Computed values

[PET-MAD-S 1.6 (machine-learned potential)] ordered In0.8Ga0.2Sb(100) slab (Imm2), t_film = 9.1 Å: specific surface energy = 0.47 J m⁻²
[DFT-PBEsol] PtNiGe2(100) slab (Pmn21), t_film = 3.6 Å: average nearest-neighbor distance ⟨dNN⟩ = 2.458 Å, slab thickness between the outermost nuclei = 2.783 Å, closest atom–atom distance = 2.458 Å
[DFT-r2SCAN] LaIrP (I41md): DOS within ~0.2 eV of EF = 0.583 states/eV per atom
[DFT (LDA)] BiSbSTe2 (R3m), nanosheet, 1 monolayer (remark: doubtful): VBM depth below vacuum = 6.17 eV
[DFT-PBE] hexagonal-diamond germanium (P63/mmc), at a (0001) biaxial strain of -2%: theoretical highest occupied to lowest unoccupied eigenvalue gap = 0.000 eV
[DFT-r2SCAN] B2 TiRu, neutral nitrogen interstitial, Ti-rich case, periodic cell with 32 atoms (remark: doubtful: it includes the strain energy of another functional's geometry): formation energy = -0.22 eV
[HSE06@PBE] InGaO3 II(10-10) slab, t_film = 11.4 Å: theoretical electronic band gap = 2.77 eV [experimental value: bulk InGaO3 (β-Ga2O3 type, C2/m): band gap 3.3 eV (approximate)]
[DFT-HSE06] Bi2SeTe2 (R3m), sheet, 2 layers (remark: doubtful): VBM depth below vacuum = 5.96 eV
[revTPSS] Al2AsSb (R3m), neutral As-on-Sb antisite, 28-atom cell: theoretical max. energy gap near EF = 0.849 eV, theoretical highest occupied to lowest unoccupied eigenvalue gap = 0.849 eV
[DFT-PBEsol] caesium graphite (CsC8) (P6/mmm), (10-10) slab, t_film = 17.2 Å: DOS within ~0.2 eV of EF = 0.403 states/eV per atom
[AM05] TiPdSi2 (Pmc21) (remark: doubtful: it includes the strain energy of another functional's geometry): formation energy per atom = -0.57 eV per atom
[DFT (LDA)] ordered AlAs0.75P0.25 (P-43m), substitutional nickel impurity at the aluminum site, 1/16 substitution (remark: doubtful: the moment doesn't fit the electron count, so bands are partly filled on this k-mesh): theoretical max. energy gap near EF = 0.741 eV, theoretical highest occupied to lowest unoccupied eigenvalue gap = 0.000 eV